r2SCAN run on Sr2BaO3 in C2/m finished: energy relative to the ordered Immm structure = -1.883 meV per atom